Calculated properties

Al2B5N6P (R3m) by r²SCAN+SOC -> volume per atom 8.0 A^3/atom
ScNi5 (No. 216), +1.6% biaxial strain in (111), no Poisson relaxation by r²SCAN -> calculated band gap E_g 0.00 eV
Pb2SeTe (Pmm2), +0.8% uniaxial strain along [010] by GFN1-xTB (tight binding) -> wavenumber of the lowest-lying optical phonon at the Brillouin zone centre (negative if imaginary) -41.68 1/cm
NiPd4Al5 (P4/mmm) by GGA-PBEsol -> C33 208.3 GPa, C44 95.47 GPa, Poisson's ratio (Voigt–Reuss–Hill average) 0.349, speed of sound (longitudinal, polycrystalline) 5.732 km/s, aggregate shear-wave velocity V_S 2.758 km/s, θ_D from the mean sound velocity 386.5 K